When a bilayer of α-In2Se3 (fourfold side down) on α-In2Se3 (fourfold side up) midway between AcBbA BcCaB and AcBbA CaAbC stacking (at -2% biaxial strain, sites lettered from the bottom, anions in capitals) is calculated with LDA (remark: not checked against measurements; a layer's own planes slip at some shifts, so it may keep its form only by symmetry), the stacking energy relative to AcBbA BcCaB is 18.49 meV per unit cell and the perpendicular distance between facing atomic planes of neighbouring layers is 3.078 Å.
When a bilayer of α-In2Se3-type Ga2S3 (fourfold side down) on α-In2Se3-type Ga2S3 (fourfold side up) in AcBbA AbBcA stacking (sites lettered from the bottom, anions in capitals) is calculated with optB86b-vdW (remark: not checked against measurements; sensitive to the choice of valence shells), the stacking energy relative to AcBbA BcCaB is 69.00 meV per unit cell and the perpendicular distance between facing atomic planes of neighbouring layers is 3.755 Å.